crystal	space group	case	method	remark	surface energy σ [J/m^2]
tetragonal NbTi2CN2	I4/mmm, tetragonal	(110) slab, 8.6 Å thick film	PBEsol	-	1.54
GdMn2Si2	I4/mmm	(100) surface, 7.7 Å film	r²SCAN	doubtful	1.75
Eu2PBr	R-3m	(10-10) surface, 4.9 Å film	PET-OMat-S (machine-learned potential)	-	0.60
orthorhombic Au4TiMg	Cmmm, orthorhombic	(010) slab, 17.2 Å thick film	WC	doubtful: it includes the strain energy of another functional's geometry	1.72
monoclinic TlCs2As	P21/m, monoclinic	(010) slab, 7.5 Å thick film	WC	doubtful: it includes the strain energy of another functional's geometry	0.24
Nb3WMo6	P21/m	(100) surface, 15.0 Å film	HSE03	doubtful: it includes the strain energy of another functional's geometry	3.29
LaFeIrSi2	I-4m2	(100) surface, 10.2 Å film	PET-OMat-S (machine-learned potential)	-	1.73
cubic ZnCoY2	Fm-3m, cubic	(110) slab, 7.2 Å thick film	PBEsol	-	1.23